Computed values

- amorphous InGaZnO4 of low density (5.53 g/cm³), In atom (with a share of the trapped electrons; neighbours O at 2.14, 2.18 and 2.22 Å; nearest metal In at 3.05 Å; 4.12 Å from the defect) at interstitial H (charge -1; as a hydroxyl; nearest metals Ga at 2.4 Å, Ga at 2.5 Å, Zn at 2.5 Å, Zn at 2.7 Å and In at 2.9 Å): r2SCAN (remark: a learned potential made the glass; metals trap two of the electrons, and in HSE06 such forms are almost never as stable as charge +1; includes a lasting rearrangement of the glass) gain of s electrons in the atom's sphere (relative to the same atom without the defect) 0.21
- amorphous In-Ga-Zn oxide (In:Ga:Zn = 1:1:4), Zn atom (with a share of the trapped electrons; neighbours O at 1.92 and 1.97 Å; nearest metal Zn at 2.39 Å; 1.49 Å from the defect) at an O vacancy (charge 0; the missing O was bonded to 4 Zn; nearest metals Zn at 1.5 Å, Zn at 1.8 Å, Zn at 1.9 Å, Zn at 2.8 Å and Zn at 3.3 Å): r2SCAN (remark: a learned potential made the glass) gain of s electrons in the atom's sphere (relative to the same atom without the defect) 0.11